Computed values

cubic Sr2CrVO6 (Fm-3m, #225) by r2SCAN+U => total magnetic moment per atom 0.00 μB/atom
tetragonal Be5Cl4F6 (P-4, #81) by DFT (r2SCAN) => total magnetic moment per atom 0.00 μB/atom
FeInO3 (R3m) by DFT (r2SCAN) => total magnetic moment per atom 0.00 μB/atom
SrCaFe2O6 (Imm2) by r2SCAN+U => total magnetic moment per atom 0.80 μB/atom
rhombohedral lead nickelate (R-3, #148) by r2SCAN+U => total magnetic moment per atom 0.00 μB/atom
BaCdSe2 (Pnma) by r2SCAN+rVV10 => total magnetic moment per atom 0.00 μB/atom
MgNiPt2 (I4/mmm) by DFT (PBE) => total magnetic moment per atom 0.27 μB/atom
Cs2HgZrF6 (Fm-3m) by DFT (r2SCAN) => total magnetic moment per atom 0.00 μB/atom
cubic Ti3In (Pm-3n, #223) by DFT (r2SCAN) => total magnetic moment per atom 0.00 μB/atom
hexagonal Gd3ZnGa2Al3 (P-62m, #189) by DFT (r2SCAN) => total magnetic moment per atom 0.00 μB/atom
cubic CsPaO3 (Pm-3m, #221) by r2SCAN+rVV10 => total magnetic moment per atom 0.00 μB/atom
rhombohedral Li2Er3Rh5 (R-3m, #166) by DFT (r2SCAN) (remark: 4f moments left out) => total magnetic moment per atom 0.00 μB/atom
monoclinic Y(OH)2Cl (P2_1/m, #11) by r2SCAN+rVV10 => total magnetic moment per atom 0.00 μB/atom
hexagonal LiLuGa4 (P-6m2, #187) by DFT (r2SCAN) => total magnetic moment per atom 0.00 μB/atom
tetragonal Na4HgCd2Zn (P-4m2, #115) by DFT (r2SCAN) => total magnetic moment per atom 0.00 μB/atom
tetragonal indium(I) tetrafluoroborate (I4_1/amd, #141) by r2SCAN+rVV10 => total magnetic moment per atom 0.00 μB/atom
monoclinic RbK3Pd2C4 (Pm, #6) by r2SCAN+rVV10 => total magnetic moment per atom 0.00 μB/atom
orthorhombic NiSnSb2 (Immm, #71) by DFT (r2SCAN) => total magnetic moment per atom 0.00 μB/atom
orthorhombic lutetium monosilicide (Cmcm, #63) by DFT (r2SCAN) => total magnetic moment per atom 0.00 μB/atom
AgBrF4 (I4/mcm) by DFT (r2SCAN) => total magnetic moment per atom 0.00 μB/atom
tetragonal Y2Rh2In (P4/mbm, #127) by DFT (r2SCAN) => total magnetic moment per atom 0.00 μB/atom
triclinic Pb2PdCl6 (P-1, #2) by r2SCAN+rVV10 => total magnetic moment per atom 0.00 μB/atom
orthorhombic W3CrB2 (Fmm2, #42) by DFT (r2SCAN) => total magnetic moment per atom 0.27 μB/atom
Ruddlesden–Popper Ca3Mn2O7 (Cmc2_1, #36) by r2SCAN+U => total magnetic moment per atom 0.00 μB/atom
hexagonal Ba3CdN (P6_3/mmc, #194) by DFT (r2SCAN) => total magnetic moment per atom 0.00 μB/atom
monoclinic KNa(N3)2 (P2/m, #10) by PBE0 => total magnetic moment per atom 0.00 μB/atom
cubic Ra2CoMoO6 (Fm-3m, #225) by r2SCAN+U => total magnetic moment per atom 0.00 μB/atom
orthorhombic Mo3CoB3 (Cmcm, #63) by DFT (r2SCAN) => total magnetic moment per atom 0.00 μB/atom
tetragonal LuCoGeH (P4/nmm, #129) by DFT (r2SCAN) => total magnetic moment per atom 0.00 μB/atom
tetragonal Sr3GeO4(O2) (P-42m, #111) by hybrid DFT (HSE06) => total magnetic moment per atom 0.00 μB/atom
cubic K2NaGaF6 (Fm-3m, #225) by DFT (PBE) => total magnetic moment per atom 0.00 μB/atom
trigonal CoCuAl3 (P3m1, #156) by DFT (PBE) => total magnetic moment per atom 0.00 μB/atom